DFT results

hybrid DFT (HSE06) predicts that a nanosheet of InCrS3 (#36) (1 layer thick) has a calculated VBM–CBM gap of 2.19 eV.
HSE12 predicts that the (010) surface of Ag2HgGeSe3Te (#8) (4.2-Å-thick slab) has a calculated VBM–CBM gap of 2.76 eV.
hybrid DFT (HSE06) predicts that the (100) surface of Na5HCl4 (I4/mmm) (7.8 Å film) has a calculated VBM–CBM gap of 4.36 eV.
DFT (r2SCAN) gives the (11-20) surface of Ge6SiC (R3m) (5.7 Å film) a calculated VBM–CBM gap of 0.00 eV.